r2SCAN gives the C–Ti complex (C_O–Ti_Hf) in monoclinic HfO2 in P21/c (lowest-energy configuration for each charge state) (remark: its two charges lie on unlike sites or axes; not checked against measurements) a transition level above valence band (+4/+2) of 1.55 eV, a pressure coefficient of the transition level's height above the valence band (+4/+2) of -21 meV/GPa and a pressure coefficient of the transition level's depth below the conduction band (+4/+2) of 27 meV/GPa. r2SCAN+rVV10 gives free-standing SnO monolayer with an Ti adatom (remark: the same atoms are lower as another defect; such values missed their lab check) a transition level above valence band (+2/+1) of 0.61 eV, a transition level below conduction band (+2/+1) of 2.81 eV, a transition level relative to the vacuum level (+2/+1) of -5.25 eV, a transition level above valence band (+1/0) of 1.81 eV, a transition level below conduction band (+1/0) of 1.61 eV and a transition level relative to the vacuum level (+1/0) of -4.04 eV. r2SCAN+rVV10 + spin-orbit coupling gives H adsorbed on free-standing monolayer 1T-ZrS2 (remark: depends on the cell's size; the same atoms are lower as another defect; such values missed their lab check) a transition level above valence band (0/-1) of 1.91 eV, a transition level below conduction band (0/-1) of -0.41 eV and a transition level relative to the vacuum level (0/-1) of -4.85 eV. r2SCAN gives substitutional P on the O site (P_O) in Ga1 In1 O4 Zn1 in P2/m (cation-ordered structure, O site coordinated by 3 In + 1 Zn, average distance 2.12 Å, total magnetic moment 0 μB for q = +7 and 1 μB for q = +6, metastable configuration for q = +6) (remark: it has rearranged away from the named sites; one charge is never the lowest (negative U); an unsure charge correction; this method missed its lab check) a transition level above valence band (+7/+6) of 0.78 eV and a transition level below conduction band (+7/+6) of 1.01 eV. rev-vdW-DF2 predicts that substrate-free 1L 1T-PtSe2 containing an intralayer Co interstitial (remark: the same atoms are lower as another defect; such values missed their lab check) has a transition level above valence band (+1/0) of 0.02 eV, a transition level below conduction band (+1/0) of 1.29 eV and a transition level relative to the vacuum level (+1/0) of -5.84 eV. DD-RSH-CAM gives substitutional Sb on the Be site (Sb_Be) in wurtzite BeO (remark: the host's gap may be too wide) a transition level above valence band (+1/0) of 7.26 eV, a transition level below conduction band (+1/0) of 4.41 eV, a transition level above valence band (0/-1) of 7.85 eV and a transition level below conduction band (0/-1) of 3.83 eV. HSE06 gives Co in an interstitial position (Co_i) in Ga1 N1 (lowest-energy configuration for each charge state) (remark: not checked against measurements) a transition level above valence band (+2/+1) of 1.11 eV, a pressure coefficient of the transition level's height above the valence band (+2/+1) of -11 meV/GPa and a pressure coefficient of the transition level's depth below the conduction band (+2/+1) of 49 meV/GPa. r2SCAN+rVV10 + spin-orbit coupling predicts that Cl vacancy (V_Cl) in an unsupported BiOCl monolayer (remark: one charge is never the lowest in HSE06 (negative U); such values missed their lab check) has a transition level above valence band (+1/0) of 2.83 eV, a transition level below conduction band (+1/0) of 0.02 eV, a transition level relative to the vacuum level (+1/0) of -4.91 eV, a transition level above valence band (0/-1) of 2.52 eV, a transition level below conduction band (0/-1) of 0.32 eV and a transition level relative to the vacuum level (0/-1) of -5.21 eV. r2SCAN+rVV10 predicts that V_Se–N_Se vacancy–substitution complex, coplanar, in isolated monolayer 2H-MoSe2 (remark: such values missed their lab check) has a transition level above valence band (-1/-2) of 2.20 eV, a transition level below conduction band (-1/-2) of -0.63 eV and a transition level relative to the vacuum level (-1/-2) of -3.38 eV. G₀W₀@r2SCAN + r2SCAN relaxation energies predicts that substitutional Re on the Si site (Re_Si) in beta-Si3N4 in P63/m (remark: spin-orbit coupling matters here, and is left out; less sure for a partly filled d or f shell; the host's gap may be too narrow; not converged with the cell's size; not checked against measurements) has a transition level above valence band (0/-1) of 3.90 eV. DD-RSH-CAM gives substitutional Ag on the Y site (Ag_Y) in C-type Y2O3 (substitutional site 8a, coordination number 6 with O ligands, mean bond length at the site 2.28 Å) (remark: less sure for a partly filled d or f shell; a charge may not be stable; the host's gap may be too wide) a transition level above valence band (+2/+1) of 1.78 eV, a transition level below conduction band (+2/+1) of 5.30 eV, a transition level above valence band (+1/0) of 1.91 eV and a transition level below conduction band (+1/0) of 5.18 eV. DD-RSH-CAM gives substitutional Pt on the Si site (Pt_Si) in sinoite (Si2ON2) (remark: spin-orbit coupling matters here, and is left out; less sure for a partly filled d or f shell; the carriers may be the host's own; a charge may not be stable; the host's gap may be too wide) a transition level above valence band (+2/+1) of 0.37 eV and a transition level below conduction band (+2/+1) of 7.74 eV.